DFT results

We ran r2SCAN meta-GGA on a neutral Hf vacancy in HfNiAl (space group P-62m, No. 189) (27-atom cell) and found that its avg. 1NN radial relaxation around the defect (+ outward, − inward) is -0.062 Å and its max. displacement of host atoms is 0.461 Å.
When a neutral Au vacancy in Pd9Ni2Au (space group P4/mmm, No. 123) (48-atom cell) is calculated with r2SCAN meta-GGA, the avg. 1NN radial relaxation around the defect (+ outward, − inward) is -0.059 Å and the max. displacement of host atoms is 0.087 Å.
We ran r2SCAN+rVV10 on a neutral W-on-Mo antisite defect (next to 4 S and 2 Te) in W2Mo2S5Te3 (space group Pm, No. 6) (24-atom cell) and found that its avg. 1NN radial relaxation around the defect (+ outward, − inward) is -0.002 Å and its max. displacement of host atoms is 0.007 Å.
When a neutral W vacancy in Nb2WMo3 (space group Cmmm, No. 65) (36-atom cell) is calculated with r2SCAN meta-GGA, the avg. 1NN radial relaxation around the defect (+ outward, − inward) is -0.023 Å and the max. displacement of host atoms is 0.044 Å.